B2 LiMg (space group Pm-3m, cubic) by DFT (PBEsol) -> density of states within about 0.4 eV of the Fermi level 0.409 states/eV per atom, shear modulus (Hill average) 17.31 GPa, Young's modulus (Hill average) 42.59 GPa, elastic constant C11 36.80 GPa, elastic constant C12 21.05 GPa, elastic constant C44 29.12 GPa
Co$_2$Pt$_3$PdNi$_2$ (space group Pmm2, orthorhombic) by EAM (force field) -> bulk modulus 217 GPa
MnFeW$_2$Si$_4$ (space group Pmm2, orthorhombic), superlattice with a 1 + 1 repeat by DFT (PBEsol) -> density of states within about 0.4 eV of the Fermi level 0.660 states/eV per atom, spin polarisation near the Fermi level 0.75 %, largest spin moment on one atom 1.036 μB
InGaSTe, sheet, two layers, turned 180°, S over Te by r²SCAN+D3(BJ)-ATM (remark: doubtful) -> ionization energy 4.85 eV
Ru$_2$ZnGe (space group P4/mmm, tetragonal) by optB88-vdW -> volume 14.1 Å³ per atom
PdNiSeTe (space group P3m1, trigonal) by SevenNet-0 (machine-learned potential) -> volume 18.9 Å³ per atom
Nb$_2$S$_2$TeSe (space group R3m, rhombohedral), superlattice with a 1 + 1 repeat by PBE+D3(BJ) -> density 6.128 g/cm³, mean distance to the nearest neighbour 2.539 Å, lattice constant a 3.409 Å, lattice constant c 36.88 Å, mean distance from Se to its 3 nearest neighbours 2.612 Å, mean distance from Te to its 3 nearest neighbours 2.802 Å
GeSe2, sheet, two layers, parallel, Se over Se by PBE+D3(BJ) -> work function 5.51 eV
Au$_2$Pd$_2$In$_3$Sn (space group Pmm2, orthorhombic) by PET-OMAD-S (machine-learned potential) -> formation energy -0.35 eV per atom
ordered Hf$_{0.5}$Zr$_{0.5}$C (space group P-6m2, hexagonal) by DFT (PBE) -> density 9.533 g/cm³, mean distance to the nearest neighbour 2.333 Å, lattice constant a 3.357 Å, lattice constant c 5.242 Å, mean distance from C to its 6 nearest neighbours 2.340 Å
KNaLi2Cl2I2 (space group R3m), 1 + 1 superlattice by r²SCAN+D3(BJ) -> electron effective mass 0.43 electron masses
boron phosphide, sheet by r²SCAN+rVV10 -> calculated band gap 1.09 eV
In$_2$AlGaAs$_2$Bi$_2$ (space group Pmm2, orthorhombic), superlattice with a 1 + 1 repeat by PET-MAD-S 1.6 (machine-learned potential) -> formation energy -0.19 eV per atom
AuAgInSn (space group Pmm2, orthorhombic), superlattice with a 1 + 1 repeat by DFT (PBE) (remark: doubtful: it includes the strain energy of another functional's geometry) -> formation energy -0.08 eV per atom
ordered Si$_{0.5}$Sn$_{0.5}$ (space group P-6m2, hexagonal) by DFT (PBEsol) -> density 4.541 g/cm³, mean distance to the nearest neighbour 2.479 Å, lattice constant a 4.220 Å, lattice constant c 6.963 Å, mean distance from Sn to its 4 nearest neighbours 2.650 Å
SrPd$_2$AsSb (space group I4mm, tetragonal) by MACE-MPA-0 (machine-learned potential) -> formation energy -0.76 eV per atom